DFT results

| Formula | Case | Functional | Remark | Result |
|---|---|---|---|---|
| free-standing Hf0.5Zr0.5O2 slab (parent phase: polar orthorhombic Pca21, orientation: (001), cation layers: 6) | polar axis c, Hf and Zr in alternating planes, 1×2 cell, with 2 OH⁻ on the positive face and 2 H⁺ on the negative face, doped with 1 Be for Hf and 1 O vacancy per 53 Å² cell, dopants in the middle layers | LDA on r²SCAN+rVV10 geometries | not checked against measurements; the doped film is only metastable; includes a rearrangement of a face | Be incorporation energy per Be (wurtzite BeO in, monoclinic HfO2 out) 2.166 eV per Be |
| freestanding (0001)-oriented film of wurtzite ZnO (P63mc, 7 cation layers thick) | 2×2 cell (36 Å²), OH⁻ on the +P face and H⁺ on the −P face, 2 each, 1 Be-for-Zn substitution(s) in the outermost cation layer at the +P surface | LDA on r²SCAN+rVV10 geometries | not checked against measurements | solution energy (taking up wurtzite BeO and giving off wurtzite ZnO) 0.714 eV per Be |
| freestanding ZrO2 membrane with (101) faces and 6 cation layers, derived from the tetragonal P42/nmc polymorph | indexed with a = 3.6 Å, b = 3.6 Å, c = 5.2 Å, no adsorbates, Be-doped in the first cation layer, 1 Be on Zr sites and 1 O vacancy per 45 Å² cell | PBEsol on r²SCAN+rVV10 geometries | not checked against measurements | Be incorporation energy per Be (wurtzite BeO in, monoclinic ZrO2 out) 1.015 eV per Be; change in E_vac(dopant side) − E_vac(far side) due to doping -0.12 eV |